Computed values

ZrRhSn [P-62c, #190], Pb on the Sn site, 1 of 12 replaced by LDA -> density of states within about 0.4 eV of the Fermi level 0.430 states/eV per atom
IrAl₃ [P6₃/mmc, #194], Ga on the Al site (11-fold site), 16.7% Ga-doped by vdW-DF-cx -> density of states within about 0.4 eV of the Fermi level 0.254 states/eV per atom